Computed values

- sulfur-doped 2H-MoSe2 (P63/mmc) at a doping concentration of 2.0×10²¹ cm⁻³ (6.25% of Se sites), bulk layered crystal, periodic neutral dopants, undoped r2SCAN+rVV10 lattice, site symmetry 3m: r²SCAN+rVV10 (remark: not checked against measurements) mean nearest-neighbor distance of S 2.412 Å, displacement of S from the lattice site 0.15 Å, mean nearest-neighbor distance of the replaced atom in the undoped host 2.530 Å